DFT results

formula  symmetry  system  method  surface energy [J/m²]
calcium iridium silicide CaIrSi  Pnma  (101) surface  r²SCAN  0.8
NdWN3  Pca21  (010) surface  r²SCAN  1.3